Simulation summary

At the r2SCAN ΔSCF level, an O atom (neighbours Ga at 1.85 Å (which has 4 O), Ga at 1.90 Å (4 O), Ga at 1.98 Å (5 O)) in InGaZnO4 quenched into the amorphous state at 270 K ps⁻¹ (sample 6, generated by quenching, no defect introduced) (remark: not checked against measurements; a learned potential made the glass) shows a core-level O 1s binding-energy shift (relative to its element's mean in the defect-free film) of 0.29 eV.
According to GGA-PBEsol, HfO2:Ti (Pca2₁, Ti on 6.25% of cation sites) (-3% biaxially strained (111) film, disorder represented by a single Hf30Ti2O64 SQS, concerted polarization flip along the tetragonal pathway) (remark: not checked against measurements) has a switching barrier of 39.3 meV per formula unit, an energy of the reversed state relative to the start, with the dopants left in place of -3.4 meV per formula unit and a spontaneous polarization (half the charge switched along c) of 60.5 μC/cm².